Simulation summary

1. Cs2PdIClBr2 (Pm): GGA-PBEsol theoretical smallest direct gap 1.290 eV